We ran HSE06 on the Sb_Y defect in YAG (YAG) (space group No. 230) and found that its r_min(Sb–O), charge state q = +2 is 2.09 Å, its Sb off-site displacement, q = +2 is 0.01 Å, its r_min(Sb–O), charge state q = 0 is 2.33 Å and its Sb off-site displacement, q = 0 is 0.02 Å. When a Zn atom (bonded to 4 O; 3.47 Å from the defect) at interstitial H (charge -1; as a hydroxyl; nearest metals Zn at 2.4 Å, Zn at 2.6 Å, Zn at 2.7 Å, Zn at 2.7 Å and Zn at 2.9 Å) in amorphous In-Zn-O with In:Zn = 1:1 is calculated with LAK on r2SCAN geometries (remark: such values missed their lab check; a learned potential made the glass; it may ionize in a larger cell; metals trap two of the electrons, and in HSE06 such forms are almost never as stable as charge +1; includes a lasting rearrangement of the glass), the ⁶⁷Zn quadrupole coupling C_Q (eQV_zz/h) is -31.5 MHz.